DFT results

Formula  Space group  Case  Method  Remark  Result
bare Ru(0001)  -  reaction [C5H6O2]H* + HfCl4 → [C5H6O2]HfCl3* + HCl at a full inhibitor layer of acetylacetone (enol) (bound by Hacac → C5H7O2* + ½ H2; 2.5 per nm²), 1.57 nm² cell  optB88-vdW//r2SCAN+rVV10  not checked against measurements  transition-state energy (relative to the separated reactants) 0.04 eV; activation barrier (from the adsorbed state) 1.30 eV; reaction energy (from the separated reactants to the separated products) -0.58 eV
α-quartz silicon dioxide  #154  C(Si) defect, spin-polarized, total moment 1 μB at charge state +1 and 0 μB at charge state 0  r²SCAN  this method missed its lab check  transition level above valence band (+1/0) 0.08 eV; transition level below conduction band (+1/0) 6.53 eV
bare (111)-oriented iridium surface  -  surface Ir atom (bonded to 9 Ir, and to Si of the adsorbate; 0.1 Å above the adsorbate-free surface's top heavy atom; one of 2 alike) beside the adsorbed product of the step SiMe3* → SiMe2* + Me* (earlier: SiMe3(NMe2) dissociates at its bond to NMe2), at a coverage of 0.98/nm²  r2SCAN+rVV10  the product may have lower forms  shortest bond length Ir-Ir 2.70 Å; longest bond length Ir-Ir 2.76 Å; bond length Ir-Si (to the adsorbate) 2.37 Å
monoclinic (P21/c) ZrO2 with Al on 3.12% of the cation sites and F on 1.56% of the anion sites  -  stress-free, one quasi-random Zr31AlO63F cell  r2SCAN+rVV10  -  density 5.754 g/cm³; effective polar phonon frequency 349 cm-1
indium gallium zinc oxide (InGaZnO4)  #10  Sn(Ga)–Va(Zn), Ga and Zn ordered in rows, charge 0, spin 1/2, about C1 symmetry, nucleus: O with 3 In at 2.20 to 2.22 Å, with the most spin  HSE06  this charge is never the stable one  principal ¹⁷O hyperfine value (smallest in size) 74.1 MHz; principal ¹⁷O hyperfine value (middle in size) 74.4 MHz; principal ¹⁷O hyperfine value (largest in size) -298 MHz; core-polarization part of the isotropic ¹⁷O hyperfine coupling 108 MHz
nickel (Ni)  #225  solute Cd on the (100) surface, referenced to substitutional Cd on a mid-terrace Ni site in the topmost layer, unreconstructed stepped (9 -1 1) with 11.0 Å terraces and step edges parallel to [011], one Cd every 7.3 Å along the step direction  RPBE on rescaled PBEsol geometries  not checked against measurements  site energy (in place of a step-edge Ni atom) -0.08 eV; site energy (in place of a top-layer Ni atom at the step's foot) 0.62 eV; site energy (attached to the step as an adatom, with the extra Ni atom at the bulk's energy) -0.15 eV; site energy (as an adatom on the terrace, with the extra Ni atom at the bulk's energy) 0.11 eV
AlMe2Cl adsorbed on TiN(111), with a full layer of O in the places of the next N, and H on one O in three  -  associative (non-dissociative) adsorption at 1.08 nm⁻²  rev-vdW-DF2  not checked against measurements; an idealized termination; counts from the monomer, though the vapour can be largely dimers  adsorption energy (negative if bound) -1.74 eV
bare Mo(110)  -  reaction Ru(EtCp)2 → C14H17Ru* + H* (by C-H scission; Ru(EtCp)2 = bis(ethylcyclopentadienyl)ruthenium) at a full inhibitor layer of 3-hexyne (bound by hexyne → C6H9* + ½ H2; 3.3 per nm²), 1.54 nm² cell, gas at 10 Pa  transition-state theory on optB88-vdW//r2SCAN+rVV10  not checked against measurements; an unconfirmed saddle; the inhibitors move aside, over an unknown barrier; with estimated vibrations  Arrhenius activation energy of the reaction from the adsorbed state (250 °C) 1.88 eV; log10 of the rate constant of the reaction from the adsorbed state in s⁻¹ (250 °C) -5.1; log10 of the reverse rate constant in s⁻¹ (250 °C) 3.3; log10 of the reaction probability per collision (250 °C) -15.0
dissociative ionization of gaseous ReO2F into ReOF + O⁺ + 2 e⁻ by electron impact  -  -  ωB97M-V//ωB97X-D3(BJ)  not checked against measurements  thermochemical threshold energy at 0 K 20.50 eV
gas-phase reaction Al(N(CH3)2)2(iPr-amd) → AlH(N(CH3)2)(iPr-amd) + CH3NCH2  -  iPr-amd: N,N'-diisopropylacetamidinate  optB88-vdW//PBE0-D3(BJ)  the same calculation in ωB97M-V missed its lab check on main-group barriers  activation enthalpy at 298 K (one step) 195.1 kJ/mol
amorphous WO3 slab with a surface OH density of 4.1 per nm², modeling the native oxide on tungsten  -  bis(tert-butylimido)bis(dimethylamido)molybdenum adsorbed, 1.46 nm² supercell, gas pressure 10 Pa  transition-state theory on r2SCAN+rVV10  not checked against measurements; one patch of a glass that a learned potential made  log10 of the equilibrium fractional coverage by the intact molecule, ignoring reactions (250 °C) -4.3
S at the Σ9 (221)[1-10] symmetric tilt grain boundary in fcc Cu  -  one solute atom per 0.77 nm²  GGA-PBEsol  the same calculation in r2SCAN missed its lab check  segregation energy from a substitutional site in bulk Cu (negative if bound) (most stable site) -0.69 eV
a-In–Ga–Zn–O with cation ratio In:Ga:Zn = 2:1:2  -  O atom (neighbours Zn at 2.00 Å (which has 4 O), In at 2.13 Å (6 O), In at 2.13 Å (6 O), In at 2.61 Å (6 O)), sample 3, generated by quenching, no defect introduced, smeared by 1 eV, energy axis anchored to the peak position measured for ZnO  r2SCAN with half a core hole  not checked against measurements; a learned potential made the glass  peak cross-section of the O K-edge absorption (1st of 3 peaks) 1.24 Mb; peak cross-section of the O K-edge absorption (2nd of 3 peaks) 0.92 Mb; peak cross-section of the O K-edge absorption (3rd of 3 peaks) 0.81 Mb
α-aluminium oxide  #167  P(Al) defect, spin-polarized, total moment 1 μB at charge state +1 and 0 μB at charge state 0  HISS  one charge is never the lowest (negative U); such values missed their lab check  emission width at 0 K (electron capture at charge +1) 0.93 eV; emission width at 0 K (hole capture at charge 0) 0.83 eV
Cu(111) (bare) versus SiOCH, represented by methylated amorphous SiO2 with 2.8 Si–CH3 and 1.4 OH per nm²  -  initial uptake of RuO4 after the inhibitor acetic acid (100 Pa; a full layer wherever it stays), precursor pressure of 10 Pa  transition-state theory on r2SCAN+rVV10 (no better than guessing on published processes)  this method missed its lab check on sticking probabilities; first steps on ideal surfaces, not a film's selectivity; one patch of a glass that a learned potential made; the limits are for a further step that takes 1 s or no time; the slab may have a lower form; this approach missed its lab check on selectivity; uptake on Cu(111) is rough; uptake on SiOCH may be too low  lower limit of log10 of the uptake rate on Cu(111) over that on SiOCH (150 °C) 7.9; lower limit of log10 of the uptake rate on Cu(111) over that on SiOCH (250 °C) 3.8; lower limit of log10 of the uptake rate on Cu(111) over that on SiOCH (350 °C) 2.0; upper limit of log10 of the uptake rate on Cu(111) over that on SiOCH (150 °C) 12.5; upper limit of log10 of the uptake rate on Cu(111) over that on SiOCH (250 °C) 10.9; upper limit of log10 of the uptake rate on Cu(111) over that on SiOCH (350 °C) 10.6
reaction Ti(CH3)2(Cp)* → Ti(CH3)2* + (Cp)* on Si-terminated C49-TiSi2(021) (axes a < c < b)  -  -  optB88-vdW//rev-vdW-DF2  the same calculation in rev-vdW-DF2 missed its lab check  activation barrier from the adsorbed reactant 1.63 eV